Simulation summary

[r²SCAN] Al2PAs (Cm) (remark: doubtful): conduction-band effective mass = 0.32 m_0
[PBEsol] Fe2Co4Ni (100) surface (C2/m), 5.0 Å thick layer: surface energy = 2.94 J/m^2
[r²SCAN] KCaCO3F (11-20) surface (P-6m2), 7.7 Å thick layer: calculated smallest direct gap = 4.569 eV
[PBE] Mg4SnSi3N8 (C2), Sn_Mg[0] center (site 1 of 3), 32-atom host supercell, chemical potentials taken from the elemental phases: formation energy E_f = 4.18 eV
[PBE0@PBE] rock salt NaH (110) surface, 5.1 Å thick layer: calculated smallest direct gap = 4.958 eV
[PBEsol] HfN (10-10) surface (P63/mmc), 10.8 Å thick layer: WF = 3.87 eV; vs measured: HfN (Fm-3m): work function 3.7 eV
[r2SCAN+D3(BJ)] CdI2-type MgI2 (P-3m1), sheet, 4 layers: ionisation energy = 6.71 eV
[r²SCAN] Nb2V2CN3 (Imm2), Vac_N[0] center (next to 3 Nb and 3 V), cell size N_atoms = 32 (remark: doubtful): electronic density of states near the Fermi level (within about 0.4 eV) = 0.404 states/eV per atom